Computed values

GaIn3O6 [R-3, #148]
functional: DFT-HSE06
HSE06 BTE lattice thermal conductivity κL in the best-conducting direction at 300 K: 11.61 W/(m·K)

K2HfTe3 [C2/m]
functional: DFT-HSE06
HSE06 BTE lattice thermal conductivity κL in the best-conducting direction at 300 K: 0.84 W/(m·K)
HSE06 isotope effect P = κ_pure/κ_nat − 1 on the lattice thermal conductivity at 300 K: 0.36 %

Sr2ZrO4 [P42/ncm], temperature: 300
functional: DFT-HSE06
HSE06 BTE lattice thermal conductivity κL in the best-conducting direction at 300 K: 2.18 W/(m·K)
κL,avg (300 K, isotopically pure, BTE, HSE06): 1.85 W/(m·K)
HSE06-BTE ratio of four-phonon to total scattering for heat-conducting modes at T = 300 K: 16.8 %
mean free path above which phonons carry half of the heat at 300 K (Boltzmann transport, HSE06): 1.7 nm
BTE-calculated a-axis lattice thermal conductivity κL at T = 300 K at the HSE06 level: 2.18 W/(m·K)
bb component of the lattice thermal conductivity tensor at 300 K (BTE with HSE06 force constants): 2.18 W/(m·K)

InHg2AgS4 [Cm, #8]
functional: DFT-HSE06
HSE06 BTE lattice thermal conductivity κL in the best-conducting direction at 300 K: 0.83 W/(m·K)
HSE06 isotope effect P = κ_pure/κ_nat − 1 on the lattice thermal conductivity at 300 K: 0.23 %

GaZn2AgS4 [I-42m, #121]
functional: DFT-HSE06
HSE06 BTE lattice thermal conductivity κL in the best-conducting direction at 300 K: 5.93 W/(m·K)

Zn3LaAs3 [Pnma, #62]
functional: DFT-HSE06
HSE06 BTE lattice thermal conductivity κL in the best-conducting direction at 300 K: 2.60 W/(m·K)

strontium dioxide (SrO2) [Immm, #71]
functional: DFT-HSE06
HSE06 BTE lattice thermal conductivity κL in the best-conducting direction at 300 K: 6.66 W/(m·K)

MgZn2S3 [Cmc21], temperature: 300
functional: DFT-HSE06
HSE06 BTE lattice thermal conductivity κL in the best-conducting direction at 300 K: 16.65 W/(m·K)
κL,avg (300 K, isotopically pure, BTE, HSE06): 15.92 W/(m·K)
HSE06-BTE ratio of four-phonon to total scattering for heat-conducting modes at T = 300 K: 9.7 %
mean free path above which phonons carry half of the heat at 300 K (Boltzmann transport, HSE06): 283.1 nm
BTE-calculated a-axis lattice thermal conductivity κL at T = 300 K at the HSE06 level: 14.43 W/(m·K)
bb component of the lattice thermal conductivity tensor at 300 K (BTE with HSE06 force constants): 15.32 W/(m·K)